DFT results

Calculations on triclinic Sm<sub>3</sub>(BO<sub>3</sub>)S<sub>3</sub> (P-1) with r²SCAN (remark: 4f levels left out) yield a ∂E<sub>g</sub>/∂p of -23.0 meV/GPa, a calculated band gap volume deformation potential of 2.25 eV, a calculated hydrostatic deformation potential of the lowest direct gap (dE/d ln V) of 2.17 eV and a bulk modulus (K) of 97.9 GPa. Calculations on orthorhombic Cu<sub>3</sub>TaTe<sub>2</sub>S<sub>2</sub> (Cmm2) with r²SCAN yield an effective mass of holes in the a direction of 0.39 mₑ, a m*<sub>h</sub>,b of 0.76 mₑ and a m*<sub>h</sub>,∥c of 0.77 mₑ. With r²SCAN, we obtain for tetragonal ScRhPdGa (I-4m2) an interband part of Im ε(ω) at a photon energy of 3 eV of 13 and an interband part of Im ε(ω) at a photon energy of 5 eV of 12. With r2SCAN+U, we obtain for monoclinic Ba<sub>4</sub>NiTa<sub>10</sub>O<sub>30</sub> (C2) an E<sub>form</sub> of -3.24 eV atom⁻¹.